dissociative ionization of gas-phase SiClBrI2 by electron impact to give SiBrI2⁺ + Cl + 2e⁻ | ωB97M-V//ωB97X-D3(BJ) (remark: not checked against measurements) | reaction threshold energy from thermochemistry at 0 K 11.73 eV